First-principles data

Q: What does r2SCAN meta-GGA give for the (010) ScZr$_2$N$_3$ surface (Pnma)?
A: The work function Φ is 1.99 eV.

Task: estimate the r2SCAN meta-GGA result for the (010) Mn$_3$Ga$_2$Al surface (Cmmm).
Answer: work function Φ 4.44 eV

Q: What does r²SCAN+rVV10 give for the (100) surface of Zr2As (Pnnm)?
A: The work function Φ is 4.34 eV.

Task: estimate the r2SCAN meta-GGA result for the (001) Sc$_2$Pt surface (Pnma).
Answer: work function Φ 3.07 eV

Task: estimate the r2SCAN meta-GGA result for the (201) ZrNiGe surface (Pnma) (without spin polarization).
Answer: work function Φ 3.80 eV

Task: estimate the r2SCAN meta-GGA result for the (111) L21 Ni$_2$NbSn surface (without spin polarization).
Answer: work function Φ 4.82 eV

Q: What does r²SCAN+D4 give for the (101) AgTe surface (Pmmn)?
A: The work function Φ is 4.64 eV.

Task: estimate the r²SCAN+rVV10 result for the (001) PdPtSe$_2$ surface (P4$_2$/m).
Answer: work function Φ 5.16 eV

Task: estimate the r2SCAN meta-GGA result for the (212) surface of TaCuGa2 (P4/mmm).
Answer: work function Φ 4.44 eV

Q: What does r2SCAN meta-GGA give for the (101) MoReSi$_4$ surface (P4/mmm)?
A: The work function Φ is 4.85 eV.

Q: What does DFT (PBEsol) give for the (11-28) surface of Ca4Cu2Te3 (P-3m1)?
A: The work function Φ is 3.39 eV.

Task: estimate the r2SCAN meta-GGA result for the (01-12) PdScO$_2$ surface (R-3m).
Answer: work function Φ 4.55 eV

Task: estimate the r2SCAN meta-GGA result for the (001) Ta$_4$Ag surface (C2/m).
Answer: work function Φ 4.01 eV

Q: What does r²SCAN+rVV10 give for the (11-2) Ag$_2$Te$_2$Se surface (R-3m)?
A: The work function Φ is 4.75 eV.

Q: What does r2SCAN meta-GGA give for the (001) YCo$_2$B$_2$ surface (I4/mmm) (without spin polarization)?
A: The work function Φ is 2.17 eV.

Q: What does r²SCAN+rVV10 give for the (0001) SnSbSe$_2$S$_2$ surface (P-3m1)?
A: The work function Φ is 5.32 eV.